Calculated properties

## HfO2 (P21/c), baddeleyite structure, axes a < b < c, β = 100°, in tension along [101], other stresses relaxed
r2SCAN results
d(Hf–O) of the most stretched bond at tensile strain ε = 0%: 2.239 Å
d(Hf–O) of the most stretched bond at tensile strain ε = 1%: 2.263 Å
d(Hf–O) of the most stretched bond at tensile strain ε = 2.5%: 2.303 Å
d(Hf–O) of the most stretched bond at tensile strain ε = 3.8%: 2.348 Å
d(Hf–O) of the most stretched bond at tensile strain ε = 4.4%: 2.372 Å
d(Hf–O) of the most stretched bond at tensile strain ε = 5%: 2.400 Å